DFT results

cubic TaN(100)/hexagonal CdSe(101̄0) Schottky contact; r²SCAN+rVV10 with HSE06 band edges (remark: this method failed a lab check: a barrier's change between two metals on one substrate); Φ_Bn: 0.16 eV; Φ_Bp: 1.30 eV